{"formula": "PtCoO2", "sg": "R-3m", "case": "+3% uniaxial strain along [0001]", "xc": "r2SCAN meta-GGA", "mean transverse strain [%]": -0.785}
{"formula": "LaTiAgN", "sg": "Cmcm", "xc": "PBEsol+DMFT", "largest lasting moment of a d shell in the paramagnet [μB]": 0.087, "largest instantaneous moment of a d shell [μB]": 1.500, "mass enhancement of the quasiparticles": 1.074}